Task: estimate the DFT (PBEsol) result for Cs3H2F (I4/mmm) (remark: without LO-TO splitting).
Answer: maximum zone-center phonon frequency (no LO-TO splitting) 608 1/cm